- a regular As-As bond with added F near the interface of Al2O3 on As-terminated GaAs(001), 1.0 Å into the GaAs from interface 1, the upper As-terminated (001) face of GaAs against Al2O3: r2SCAN (remark: one site in one model; one charge is only metastable; the passivant doesn't stay bonded at the defect; the defect moves or rebonds away from this site; includes a wider rearrangement of the stack; the same calculation in HSE06 missed its lab check) defect transition level (0/-1) above EV of GaAs -0.36 eV